We ran r2SCAN on a neutral Si-on-Ge antisite in SiGe (P4122) (64-atom cell) and found that its average outward displacement of the defect's nearest neighbors is -0.037 angstrom and its maximum change in position of a host atom is 0.037 angstrom.

When Hg at the Al position (site 2 of 2) in D022 vanadium trialuminide (I4/mmm, no. 139) (1 out of 27) is calculated with r2SCAN, the length of lattice vector a is 3.752 angstrom, the lattice parameter c is 8.299 angstrom, the average of the 12 shortest interatomic distances from the doping site is 2.786 angstrom and the change in cell volume per atom is 1.128 %.